Simulation summary

formula	space group	system	lab value	theory	remark	result
intermetallic Mn₅Pt₃Ni₂	P4/mmm	-	-	DFT (PBEsol)	-	atomic volume 13.4 Å3/atom
Ga₃N₂Sb	P3m1	+1.5% (0001) biaxial strain	-	r2SCAN+rVV10	-	atomic volume 16.8 Å3/atom
La₂CoCuSb₄ (lanthanum cobalt copper antimonide)	P4̄m2	under biaxial strain of +1.5% in the (001) plane, other dimensions fixed	-	WC	-	density of states within about 0.2 eV of the Fermi energy 0.674 states/eV per atom; degree of spin polarisation around E_F -36.37 %
ordered Zr₀.₅Hf₀.₅GeS₄	Immm	-	-	DFT (PBE)	-	theoretical density 4.304 g/cm³; avg. NN distance r_NN 2.444 Å; cell parameter a 7.226 Å; unit cell dimension b 8.362 Å; cell parameter along the c axis 8.575 Å; mean distance between the hafnium site and the 6 closest atoms 2.528 Å
SrMgPt₆O₈ (strontium magnesium platinum oxide)	Pm3̄	-	-	MACE-MPA-0 (machine-learned potential)	-	atomic volume 12.5 Å3/atom
ordered GaAs₀.₅Sb₀.₅	P4̄m2	under 0.5 GPa pressure	-	DFT (PBEsol)	-	atomic volume 25.5 Å3/atom
gallium orthophosphate (GaPO₄)	I4̄	uniaxial strain ∥ [110]: +1.2%	-	DFT (r2SCAN)	-	strain energy E_s 0.094 meV/atom; stress along the uniaxial loading direction (positive for tension) 0.453 GPa
BaCaHf2O6	Imm2	-	-	DFT (PBE)	-	theoretical density 7.483 g/cm³; avg. NN distance r_NN 2.179 Å; cell parameter a 5.870 Å; unit cell dimension b 8.187 Å; cell parameter along the c axis 5.822 Å; mean distance between the hafnium site and the 6 closest atoms 2.098 Å
HfTi3O8	C222	-3% biaxial strain in the (100) plane	-	CHGNet 0.3.0 (machine-learned potential)	-	atomic volume 12.0 Å3/atom
Cd2MgSSe2	I-4m2	-	-	DFT (PBE)	-	electron effective mass 0.13 m_e
ordered Mg₀.₅Zn₀.₅Se	Pmn2₁	-	-	SevenNet-0+D3(BJ) (machine-learned potential)	-	minimum optical phonon frequency ω_min at the Γ point (imaginary modes negative) 54.99 cm^-1
intermetallic CoNi₂Cu	P2/m	-3.6% (010) biaxial strain	-	MACE-MPA-0 (machine-learned potential)	-	atomic volume 10.7 Å3/atom
L12-ordered PtFe₃	-	-	-	DFT (PBE)	without LO-TO splitting	highest Γ-point phonon frequency 270 cm^-1
ReAsBr	P6̄m2	in the unit cell of RePBr	-	DFT (r2SCAN)	-	net magnetic moment μ 0.37 μB/atom
NbMo₃N₄ (niobium molybdenum nitride)	P3̄m1	-	-	AM05+SOC	-	density of states within about 0.2 eV of the Fermi energy 0.458 states/eV per atom
intermetallic Sr₄Fe₃Au₆In₁₃	P6̄m2	-	-	DFT (PBE)	-	E_f -0.28 eV per atom
Zn₃PAs	Cmme	under 16 GPa pressure	-	DFT (PBEsol)	-	atomic volume 16.1 Å3/atom
magnesium metasilicate (MgSiO₃)	R32	-	MgSiO3 (enstatite, Pbca): band gap = 8.8 eV (300 K, normal-incidence specular reflectance)	HSE06@PBE	-	calculated bandgap 6.79 eV
intermetallic TaWMo₂	P2/m	-1% (001) biaxial strain	-	RPBE	-	density of states within about 0.2 eV of the Fermi energy 0.423 states/eV per atom; average band velocity magnitude at E_F 7.276 10⁵ m/s; strain energy E_s 4.180 meV/atom; mean in-plane stress σ_∥ (positive = tensile) -4.086 GPa
TaMoS₂Se₂	-	sheet	-	DFT (PBEsol)	-	cell parameter a 3.297 Å; unit cell dimension b 5.699 Å; avg. NN distance r_NN 2.453 Å; thickness t measured between outermost atomic centres 3.430 Å
ordered In₀.₅Al₀.₅P	P3m1	-	-	DFT (PBEsol)	-	harmonic mean of the directional hole effective masses 0.295 m_e
Mn₂BO₃F	Pnma	-	-	PBE+U	-	calculated band gap on the k-point mesh, which may exceed the true gap (0 if below 0.1 eV) 2.41 eV
LaIrGe₃ (lanthanum iridium germanide)	I4mm	+2% (001) biaxial strain	-	DFT-LDA	-	density of states within about 0.2 eV of the Fermi energy 0.337 states/eV per atom; strain energy E_s 8.945 meV/atom; mean in-plane stress σ_∥ (positive = tensile) 3.628 GPa
TiTeO₄	Cmmm	-	-	DFT (PBEsol)	-	calculated bandgap 0.71 eV